the reaction CH3C(C)CHC(CH2)CH2* + O* → CH3C(C)CC(CH2)CH2* + OH* on Ru(10-15) | optB88-vdW//rev-vdW-DF2 (remark: the same calculation in rev-vdW-DF2 missed its lab check) | activation energy Ea (reference: reactants adsorbed separately) 1.63 eV